Computed values

We ran PBEsol on Zn2CdS3 (Cmc21) and found that its lowest optical phonon at the zone centre (negative if imaginary) is 55.37 cm⁻¹.
When Sn<sub>6</sub>S<sub>5</sub> (#12) is calculated with PET-OMat-S (machine-learned potential), the lowest optical phonon at the zone centre (negative if imaginary) is -73.66 cm⁻¹.
We ran SOGGA on MgNa<sub>2</sub>SnS<sub>4</sub> (#111) and found that its lowest optical phonon at the zone centre (negative if imaginary) is 70.99 cm⁻¹.
We ran r²SCAN on TaMnIrNi (#47) (remark: doubtful) and found that its lowest optical phonon at the zone centre (negative if imaginary) is 136.9 cm⁻¹.
When antiperovskite La<sub>3</sub>InO (#221) is calculated with r²SCAN, the lowest optical phonon at the zone centre (negative if imaginary) is 87.17 cm⁻¹.
When La<sub>4</sub>Sc<sub>3</sub>InO<sub>12</sub> (#2) is calculated with MACE-MPA-0 (machine-learned potential), the lowest optical phonon at the zone centre (negative if imaginary) is 86.03 cm⁻¹.
We ran PET-OMat-S (machine-learned potential) on RuCo<sub>2</sub>Ni<sub>2</sub>Al<sub>5</sub> (#160) and found that its lowest optical phonon at the zone centre (negative if imaginary) is 114.4 cm⁻¹.
We ran PET-MAD-S 1.6+D3(BJ) (machine-learned potential) on C<sub>7</sub>H<sub>3</sub>F<sub>2</sub>P (#11) and found that its lowest optical phonon at the zone centre (negative if imaginary) is 46.20 cm⁻¹.
We ran LDA on YGaF<sub>6</sub> (#225) and found that its lowest optical phonon at the zone centre (negative if imaginary) is -32.29 cm⁻¹.
We ran EAM (force field) on PdCoPt<sub>2</sub> (#123) and found that its lowest optical phonon at the zone centre (negative if imaginary) is 113.0 cm⁻¹.
We ran PBEsol on Sr<sub>4</sub>CdS<sub>5</sub> (#139) and found that its lowest optical phonon at the zone centre (negative if imaginary) is -79.54 cm⁻¹, its mean electronic relative permittivity is 5.771 and its long-wavelength refractive index (mean over directions) is 2.402.
We ran EAM (force field) on Pd<sub>6</sub>CuAu (#10) and found that its lowest optical phonon at the zone centre (negative if imaginary) is 55.91 cm⁻¹.
When Ti3CoPd2Ge3 (Amm2) is calculated with PET-OMat-S (machine-learned potential), the lowest optical phonon at the zone centre (negative if imaginary) is 61.57 cm⁻¹.
We ran PET-OMAD-S+D3(BJ) (machine-learned potential) on C<sub>7</sub>H<sub>10</sub>NO<sub>5</sub>P (#2) (pressure: 2 GPa) and found that its lowest optical phonon at the zone centre (negative if imaginary) is 60.99 cm⁻¹.
We ran PET-OMat-S (machine-learned potential) on GdC<sub>2</sub> (#15) and found that its lowest optical phonon at the zone centre (negative if imaginary) is 89.52 cm⁻¹.
When Pd<sub>4</sub>NiAgIn<sub>6</sub> (#139) is calculated with SevenNet-0 (machine-learned potential), the lowest optical phonon at the zone centre (negative if imaginary) is -37.39 cm⁻¹.